| formula | symmetry | system | functional | remark | surface energy [J/m2] |
|---|---|---|---|---|---|
| Mg$_2$Na$_3$SbO$_6$(10$\bar{1}$) | No. 12 | - | r²SCAN | - | 0.96 |
| Cu2ZnSiTe2S2 | Fmm2 | (111) surface | r²SCAN | may be polar | 0.58 |
| LuGa3(NO2)4(NO3)16 | I-4 | (110) surface | r2SCAN+rVV10 | - | 0.18 |
| V5GaC2 | Immm | (015) surface | r²SCAN | - | 2.81 |
| Pd2B | Pnnm | (120) surface | GGA-PBEsol | - | 1.74 |
| NbAgRb$_2$Se$_4$(013) | No. 70 | - | r2SCAN+rVV10 | - | 0.27 |
| Li2TiSiO5 | P4/nmm | (101) surface | r²SCAN | - | 0.88 |
| Zn$_2$CdMg$_2$Se$_5$(100) | No. 44 | - | r²SCAN | - | 0.45 |